Computed values

Compound	Case	Method	Remark	Result
SiO₂(0001) (α-quartz, bare, siloxane termination)	reaction AlMe3 → AlMe2* + Me* (dissociative adsorption), 1.44 nm² surface cell	HSE06-D3(BJ)//r2SCAN+rVV10	not checked against measurements; another bond may react more easily; may be largely strain	E(product) − E(separated reactants) 1.48 eV
fluorinated α-Al2O3(0001), with 15.3 F per nm²	ligand transfer F* + TiCl4 → Cl* + TiFCl3, which hands Cl to a top Al atom (originally bonded to 3 O and 3 F; already with 1 Cl in place of as many F), 1.37 nm² cell	rev-vdW-DF2//r2SCAN+rVV10	not checked against measurements; a surface atom is also pulled from its site	final-state energy before desorption, relative to the separated reactants 1.42 eV
reaction Ru(dmpd)2* + H* → Ru(dmpd)* + Hdmpd* on Ru(10-11)	Hdmpd: 2,4-dimethyl-1,3-pentadiene, dmpd: 2,4-dimethylpentadienyl	RPBE//rev-vdW-DF2	this method puts whole depositions too far uphill	ΔE_rxn (species adsorbed separately) -2.60 eV
otherwise uncovered (101̄0) surface of InN	reaction OH* + H* → O* + H2(g) (elimination from an adsorbed fragment; the group's H leaves with the other site's H) at two bonded surface atoms (In-OH and N-H), surface cell area 1.61 nm²	HSE06-D3(BJ)//r2SCAN+rVV10	not checked against measurements; the path's product lies well above the lowest; the surface rearranged as it relaxed	ΔE_rxn (separated products) 5.15 eV
O₃(ads) → O₂(ads) + O(ads) on Ir(211) at an O precoverage of 9.1 nm⁻²	1.09 nm² surface supercell	RPBE//rev-vdW-DF2	not checked against measurements; the layer rearranges into a higher form than its reference, and a lower one may exist; an adsorbed state may be short-lived; it may split as it lands; the layer has a lower arrangement that the search missed; the search may have missed a lower arrangement of the layer	ΔE_rxn (species adsorbed separately) -2.16 eV
the reaction CF2C(O)CC(CF3)O* → CF2C(O)CC(CF2)O* + F* on Al/Cu-terminated η2-CuAl(001) (axes b < c < a)	-	RPBE//rev-vdW-DF2	not checked against measurements	ΔE_rxn (species adsorbed separately) -1.22 eV
elementary step CHNH₂* → NH₂* + CH* on Ti₅Si₃(0001) with mixed Si/Ti termination	-	RPBE//rev-vdW-DF2	not checked against measurements; the program warned about an electronic state	ΔE_rxn (species adsorbed separately) -0.95 eV
hydrogen-passivated Si₀.₅Ge₀.₅(100)-2×1 surface with a single H bonded to every dimer atom	etch step (*Si)2SiH2 → the surface without it + SiH2(g) (SiH2 leaving; once the site has reacted with 1 H2), scission of the 2.35 Å bond at the Si center initially coordinated by H (1.49 Å), H (1.49 Å), Si (2.35 Å) and Si (2.35 Å), 1.22 nm² cell	HSE06-D3(BJ)//r2SCAN+rVV10	r2SCAN+rVV10 missed its lab check on desorption; one random arrangement of the alloy	ΔE_rxn (to separated products) 5.02 eV
the reaction Hf(NH2)F4* → Hf(NH)F4* + H* on Hf/N-terminated HfN(100)	-	RPBE//rev-vdW-DF2	this method puts whole depositions too far uphill	ΔE_rxn (species adsorbed separately) -0.41 eV
the reaction CHCHCCHCHCHCCH* → CHCHCCHCHCHCC* + H* on Rh(100)	-	rev-vdW-DF2	not checked against measurements	ΔE_rxn (species adsorbed separately) 0.21 eV
Ge(100)(2×1) with two H atoms per dimer (one on each Ge)	etch step (*Ge)GeH3 + *Ge-H → *Ge + *Ge + GeH4(g) (GeH4 leaving, with a neighbour's H; once the site has reacted with 2 H2), 1.28 nm² supercell	RPBE//r2SCAN+rVV10	not checked against measurements; may include the relief of strain in an etched pit	ΔE_r with products still adsorbed 0.41 eV
Mo(110) bearing 0.9 terrace Cl per nm²	etch step *MoOCl + *Cl → MoOCl2(g) (the Mo is an adatom, and takes Cl from the terrace), surface unit cell of 1.12 nm²	rev-vdW-DF2//r2SCAN+rVV10	not checked against measurements; the open-shell product is less sure	reaction energy including product desorption 5.70 eV; product desorption energy from the most stable adsorption geometry found 5.08 eV
AlH(CH₃)₂* → Al(CH₃)₂* + H* on Al/Sc-terminated Al₃Sc(111) with 3.0 (Cp) per nm² already adsorbed	2.03 nm² surface supercell	RPBE//rev-vdW-DF2	this method puts whole depositions too far uphill; the surface itself rearranges; may include a further rebuilding of the surface	ΔE_rxn (species adsorbed separately) -0.14 eV
Si(111) covered by 1 ML Cl (one per top Si atom)	etch step (*Si)2SiCl2 → the surface without it + SiCl2(g) (SiCl2 leaving; once the site has reacted with 1 Cl2), surface unit cell of 1.15 nm²	RPBE//r2SCAN+rVV10	not checked against measurements; an adsorbed atom starts beneath the surface; includes the strain of a crowded layer; other bonds change too	ΔE_rxn before desorption of the products -1.01 eV
the reaction CH3CH(CH3)NCCH3* → CH3C(CH3)NCCH3* + H* on Al/Cu-terminated θ-CuAl2(101)	-	RPBE//rev-vdW-DF2	not checked against measurements	ΔE_rxn (species adsorbed separately) 0.77 eV
amorphous CaMgSi2O6	reaction Ca-O + NH3 → Ca-NH2 + H-O of one molecule with one Ca-O bond, at one 2.41 Å bond picked as typical, with the attacked Ca bonded to 7 O, and the leaving O to 1 Si and 3 Ca at angles of 98°, 101° and 161° to the bond	r2SCAN on r2SCAN+rVV10 geometries	the same calculation in r2SCAN+rVV10 missed its lab check on reaction energies; a learned potential made the glass; other bonds change too; the search is unsure in glasses with a metal; the attacked bond doesn't fully break; includes a lasting rearrangement of the glass	overall reaction energy from the free gas molecule and guest-free glass to the product (negative if downhill) 1.63 eV
hydroxylated (010) surface of β-Ga₂O₃ with terminal and bridging OH densities of 5.8 and 5.8 nm⁻², respectively	reaction O-H* + O-Ga(OH)2* → (O)2Ga(OH)* + H2O (condensation; following O-H* + GaMe3 → O-GaMe2* + CH4 and then O-GaMe2* + H2O → O-GaMe(OH)* + CH4 and then O-GaMe(OH)* + H2O → O-Ga(OH)2* + CH4; the grafted Ga is bonded to one O and one OH of the surface), surface cell area 1.37 nm²	ωB97M-V//r2SCAN+rVV10	not checked against measurements; may be largely strain	ΔE_rxn (separated products) 1.75 eV; energy of reaction to the adsorbed products (desorption not included) 0.51 eV; desorption energy of the gas-phase product 1.24 eV
a-ZnSnO₃	reaction Sn-O + H2 → Sn-H + H-O of one molecule with one Sn-O bond, for one 2.18 Å Sn–O linkage taken as typical, its attacked Sn having 6 bonds to O and its outgoing O having 1 to Zn and 2 to Sn, at 96° and 118° to the linkage	PBE0-D3(BJ) on r2SCAN+rVV10 geometries	the same calculation in r2SCAN+rVV10 missed its lab check on reaction energies; a learned potential made the glass; the search is unsure in glasses with a metal; reducing the cations instead may be far more favourable; the molecule falls apart with no barrier	overall reaction energy from the free gas molecule and guest-free glass to the product (negative if downhill) 1.14 eV
reaction Mo(CH3NCH2)(N(CH3)2)* → Mo(N(CH3)2)* + CH3NCH2* on Si-terminated Mo3Si(110) precovered with 14.8 Si per nm²	1.35 nm² surface supercell	r2SCAN+rVV10//rev-vdW-DF2	this method puts whole depositions too far uphill; the surface itself rearranges; the layer has a lower arrangement that the search missed	ΔE_rxn (species adsorbed separately) -0.74 eV
the reaction SiH3CH3* → SiH2CH3* + H* on Co/Si-terminated CoSi(100) precovered with 6.8 CH3 per nm²	1.17 nm² cell	optB88-vdW//rev-vdW-DF2	not checked against measurements; the layer rearranges into a higher form than its reference, and a lower one may exist	ΔE_rxn (species adsorbed separately) -0.14 eV
bare (001) surface of monoclinic ZrO₂	etch step *ZrF3 + HF(g) → *ZrF3-F + H (on 1 F) (HF splitting its H-F bond; once the site has reacted with 3 HF), 1.07 nm² supercell	HSE06-D3(BJ)//r2SCAN+rVV10	not checked against measurements; other bonds change too; the product isn't quite the equation's; the surface is metastable, as it has a lower form	energy change on forming the product from the separated reactants -0.37 eV
AlBr₂I* → AlBr₂* + I* on the Al-terminated D0₂₃ ZrAl₃(110) surface	-	r2SCAN+rVV10//rev-vdW-DF2	this method puts whole depositions too far uphill	ΔE_rxn (species adsorbed separately) -0.14 eV
a-Zn₂SiO₄	reaction Si-O + HCl → Si-Cl + H-O of one molecule with one Si-O bond, 3 typical bonds, averaged	rev-vdW-DF2 on r2SCAN+rVV10 geometries	the same calculation in r2SCAN+rVV10 missed its lab check on reaction energies; a learned potential made the glass; the search is unsure in glasses with a metal; many such bonds gave no path; at some sites the attacked bond doesn't fully break; at some sites it includes a lasting rearrangement of the glass	overall reaction energy from the free gas molecule and guest-free glass to the product (negative if downhill) 1.75 eV
the reaction Ta(CH3OH)(CH3O)2(NH2)* → Ta(CH3O)2(NH2)* + CH3OH* on N-terminated ε-TaN(10-11)	-	RPBE//rev-vdW-DF2	this method puts whole depositions too far uphill	ΔE_rxn (species adsorbed separately) -1.04 eV